According to r²SCAN, tetragonal Ba24LaO25 (I4/m) has an energy change ΔE on sulphurisation with H2S of -1.55 eV per H₂S.